{"compound": "Rb2TeBrCl3I2", "space_group": "Cm", "method": "LAK", "remark": "doubtful: it includes the strain energy of another functional's geometry", "energy relative to the composition-weighted average of Rb2TeBr4I2 and Rb2TeCl4I2 in their I4/m forms [meV/atom]": 2.214}